{"formula": "ZnPtAsO6", "sg": "#163", "xc": "HSE06", "magnitude of the largest Pt magnetic moment within atomic spheres [Bohr magnetons]": 0.22, "magnitude of the largest O magnetic moment within atomic spheres [Bohr magnetons]": 0.12}
{"formula": "double perovskite Ca2CoWO6", "xc": "HSE06", "magnitude of the largest Co magnetic moment within atomic spheres [Bohr magnetons]": 2.63}
{"formula": "Na2Cu3O4", "sg": "C2/m", "xc": "HSE06", "magnitude of the largest Cu magnetic moment within atomic spheres [Bohr magnetons]": 0.68, "magnitude of the largest O magnetic moment within atomic spheres [Bohr magnetons]": 0.23}
{"formula": "RbKRuO4", "sg": "#11", "xc": "HSE06", "magnitude of the largest Ru magnetic moment within atomic spheres [Bohr magnetons]": 0.83, "magnitude of the largest O magnetic moment within atomic spheres [Bohr magnetons]": 0.18}